Computed values

With TASK, we obtain for monoclinic TlAsP2Se6 [P2_1] a hole mass (harmonic mean over directions) of 1.756 m_e.